First-principles data

Crystal  Symmetry  Case  Theory  Result
tetragonal SnCdSe2  P4/mmm  -2.4% uniaxial deformation along [001]  PET-OMAD-S (machine-learned potential)  elastic strain energy 5.492 meV atom⁻¹; σ_uniaxial (tensile > 0) -3.120 GPa
BaMnPAs  I4/mmm  at 0.5 GPa  PBEsol  total magnetic moment per atom 0.00 μB/atom